| Crystal | Space group | System | Method | Remark | Result |
|---|---|---|---|---|---|
| Ag3InF6 | R3 | - | r2SCAN+rVV10 | - | shear modulus 10 GPa; modulus of elasticity 28 GPa |
| GdYBi22Cu8O48 | P1 | - | r2SCAN+U | - | shear modulus 32 GPa; modulus of elasticity 81 GPa |
| PbBiCrO4 | P4_2/m | - | r2SCAN | - | maximum magnetic moment on an individual atom 2.42 μB; magnetisation μ0M 0.00 T; E(lowest non-FM order) − E(FM) -5 meV per magnetic atom |
| W3Co3C | Fd-3m | - | r2SCAN | - | average volume per atom 12.0 Å^3/atom |
| Sc5As2 | Cmcm | - | PBEsol | - | average volume per atom 19.8 Å^3/atom |
| Mg2Hf3Zr2O12 | P-1 | - | r2SCAN | - | shear modulus 80 GPa; modulus of elasticity 209 GPa |
| Zr2ON2 | C2/m | H in an interstitial position | the study of a defect (r2SCAN, against HSE06's band edges) | - | ΔHf of the defect at EF = E_VBM + Eg/2 in its most favorable growth limit 0.55 eV |
| NiRhAl2 | P4/mmm | - | r2SCAN+rVV10 | - | total magnetic moment per atom 0.00 μB per atom |
| CsGaH3 | P-1 | - | HSE06 | - | calculated band gap Eg 4.12 eV |
| TmRhGe | Pnma | (101) surface | r2SCAN | on (101), nearest to Rh | E_ads(dissociated CH4, adjacent fragments, r2SCAN) -0.87 eV |
| Sr5Bi2Sb2 | Cmce | (110) surface | r2SCAN+rVV10 | - | γ_surf 0.66 J/m2 |
| Li2MgMn3O8 | P4_332 | - | r2SCAN | - | average volume per atom 9.7 Å^3/atom |
| BiMnSbSeS3 | Cmc21 | - | r2SCAN+rVV10 | - | ΔHf -0.57 eV/atom |
| BaB2C5H2 | C2/m | - | HSE06 | - | calculated band gap Eg 0.00 eV |
| MgNbOsIr | F-43m | - | r2SCAN | - | total magnetic moment per atom 0.00 μB per atom |
| Hg4Cd30Te | P1 | - | r2SCAN+rVV10 | - | ΔHf -0.01 eV/atom |